First-principles data

r2SCAN predicts that Ta5WAs2 (space group #71) has an elastic constant C44 of 93.0 GPa, an elastic constant C55 of 71.3 GPa and an elastic constant C66 of 58.3 GPa.
r2SCAN predicts that HfNbN (space group #129) has an abs. cross section per particle volume (small sphere in water, 400–700 nm) of 22 μm²/μm³ and an abs. cross section per particle volume (small sphere in water, 700–1350 nm) of 4.3 μm²/μm³.
r2SCAN+rVV10 predicts that Y4SnGeTe2 (space group #119) has a bulk elastic modulus of 63 GPa.
r2SCAN+rVV10 shifted to the HSE06 gap gives C8H14CuN4O6 (space group P21) an optical absorption edge at 1 μm⁻¹ (direct transitions only) of 4.76 eV, a calculated onset energy in excess of the band gap Eg of 0.59 eV, an optical absorption edge at 10 μm⁻¹ (direct transitions only) of 5.68 eV, a direct-transition absorption coefficient α(589 nm) of 0.00 per μm and a theoretical maximum power conversion efficiency of a 0.5 μm thick solar cell from direct absorption of 0.0 %.
r2SCAN predicts that CaPtH3 (space group #15) has a hole effective mass at 13 degrees from the direction perpendicular to the ab plane of 0.59 m_e, a hole eff. mass (b direction) of 0.95 m_e and a mh* (13° from a) of 1.8 m_e.
r2SCAN predicts that La3Cu4 (space group #63) has a width of the energy range where the principal components of Re ε differ in sign of 0.00 eV and an average interband contribution to Im(ε) in the 800–2500 nm range of 54.
r2SCAN predicts that Sc2NiAl (space group Pmm2) has an imaginary part of the interband dielectric function at 3 eV of 15 and an imaginary part of the interband dielectric function at 5 eV of 6.5.
r2SCAN+U predicts that SrCaFeO4 (space group I4mm) has a distance between the nearest iron and oxygen atoms of 1.90 Å, a distance between the nearest calcium and oxygen atoms of 2.38 Å and a distance between the nearest strontium and oxygen atoms of 2.38 Å.
r2SCAN predicts that PdCuAl2 (space group P4/mmm) has a G of 58.8 GPa, a Young's modulus E of 157 GPa, a Poisson ratio of 0.33, a density of 6.84 g/cc, a bulk modulus of 155 GPa and a universal anisotropy factor AU of 3.1.
r2SCAN+U+rVV10 gives NaTlCo2Cl8 (space group #2) a hole mass along an axis tilted 10° from [101] of 3.1 m_e, a hole mass along an axis tilted 3° from [11−1] of 4.2 m_e and a hole mass along an axis tilted 16° from [1−10] of 15 m_e.
r2SCAN+U gives Co2PaO6 (space group P-31m) a magnitude of the O quadrupole coupling constant of 4.98 MHz and a highest O NQR frequency of 1.49 MHz.
r2SCAN predicts that TiNbAu (space group #11) has a ⟨V_Bader⟩(Ti) of 11.6 Å^3, a ⟨V_Bader⟩(Nb) of 18.7 Å^3 and a ⟨V_Bader⟩(Au) of 21.5 Å^3.
r2SCAN+U predicts that Li2NpPuF8 (space group #82) has a ⟨V_Bader⟩(Li) of 3.1 Å^3, a ⟨V_Bader⟩(Np) of 17.9 Å^3, a ⟨V_Bader⟩(Pu) of 17.3 Å^3 and a ⟨V_Bader⟩(F) of 14.8 Å^3.
r2SCAN gives Zr4InSi (space group #124) a resistivity–mean free path product along the worst axis of 18.9 ×10⁻¹⁶ Ω m².
r2SCAN+U predicts that Na2Ni5O10 (space group #2) has a magnetization M of 0.00 μB/atom.
r2SCAN+U gives NiIrO4 (space group #109) (remark: metallic, and in good metals electrons carry most of the heat) a ratio of bulk to shear moduli (K/G) of 2.25, a speed of sound (longitudinal) of 6.10 km s⁻¹, a shear wave velocity of 3.22 km s⁻¹, an average sound velocity of 3.60 km s⁻¹, a TD of 496 K and a minimum lattice thermal conductivity of 1.5 W m⁻¹ K⁻¹.